Calculated properties

| Crystal | Space group | Case | Method | Remark | Result |
|---|---|---|---|---|---|
| InGa5PSb5 | P3m1 | Zn substituting for Ga (site 1 of 5), on 1 of 20 sublattice sites | DFT-LDA | doubtful | total spin magnetic moment of the cell 0.000 μB; largest atomic spin magnetic moment 0.000 μB |
| Ba2BiNbO6 | R3 | neutral Ba monovacancy (site 2 of 2), 30-atom simulation cell | r2SCAN meta-GGA | doubtful | total spin magnetic moment of the cell 0.418 μB; largest atomic spin magnetic moment 0.069 μB |
| Bi2STeI2 | - | neutral Bi monovacancy (next to 3 I, 2 S and 1 Te) in a sheet, 36-atom simulation cell | r2SCAN meta-GGA | - | total spin magnetic moment of the cell 1 μB; largest atomic spin magnetic moment 0.344 μB |
| Zr2Sn2S5Se3 | P3m1 | As substituting for S (site 4 of 5), on 1 of 20 sublattice sites | optB86b-vdW | doubtful: the moment doesn't fit the electron count, so bands are partly filled on this k-mesh | total spin magnetic moment of the cell 0.610 μB; largest atomic spin magnetic moment 0.130 μB |
| CdTe | - | Si substituting for Te, on 1 of 16 sublattice sites | r2SCAN meta-GGA | doubtful | total spin magnetic moment of the cell 0.243 μB; largest atomic spin magnetic moment 0.034 μB |
| SrSiO3 | Pm-3m | Nb substituting for Sr, 1 in 7 | DFT (PBEsol) | doubtful: the moment doesn't fit the electron count, so bands are partly filled on this k-mesh | total spin magnetic moment of the cell 2.594 μB; largest atomic spin magnetic moment 1.753 μB |
| Ag3CuF8 | R-3m | neutral native Ag interstitial, 24-atom simulation cell | DFT (PBEsol) | doubtful: the moment doesn't fit the electron count, so bands are partly filled on this k-mesh | total spin magnetic moment of the cell 0.740 μB; largest atomic spin magnetic moment 0.662 μB |
| TiSiC2 | P-4m2 | B substituting for C, on 1 of 16 sublattice sites | PBEsol+SOC | - | total spin magnetic moment of the cell 1 μB; largest atomic spin magnetic moment 0.240 μB; largest orbital moment magnitude on any atom 0.001 μB |
| InGaSe2 | P-6m2 | Pb substituting for Ga (next to 1 In and 3 Se), on 1 of 12 sublattice sites | GAM | doubtful | total spin magnetic moment of the cell 0.334 μB; largest atomic spin magnetic moment 0.045 μB |
| RbBe2F5 | C2 | neutral interstitial H atom, 32-atom simulation cell | rMGGAC | - | total spin magnetic moment of the cell 1 μB; largest atomic spin magnetic moment 0.392 μB |
| BaAlSnH | P3m1 | neutral Sn monovacancy, 36-atom simulation cell | DD-r²SCANH | doubtful | total spin magnetic moment of the cell 2 μB |
| Sr2ZrPbO6 | P2_1/c | Bi substituting for Zr, on 1 of 4 sublattice sites | r²SCAN+rVV10 | - | total spin magnetic moment of the cell 0.999 μB; largest atomic spin magnetic moment 0.132 μB |
| CdHg6Te7 | R3m | neutral Hg interstitial, 42-atom cell | DFT-LDA | doubtful | total spin magnetic moment of the cell 0.000 μB |
| HfZrVS6 | R3 | neutral Hf vacancy, 36-atom cell | rVV10 | - | total spin magnetic moment of the cell 0.000 μB; largest atomic spin magnetic moment 0.000 μB |
| Si2CN4 | Aea2 | Mn substituting for Si, doped with 12.5% manganese | PBEsol+U+SOC | - | total spin magnetic moment of the cell 2.999 μB; largest atomic spin magnetic moment 3.104 μB; largest orbital moment magnitude on any atom 0.034 μB |
| KTcCl3 | Cc | Se substituting for Cl (site 1 of 6), on 1 of 24 sublattice sites | DFT-LDA | - | total spin magnetic moment of the cell 1 μB; largest atomic spin magnetic moment 0.438 μB |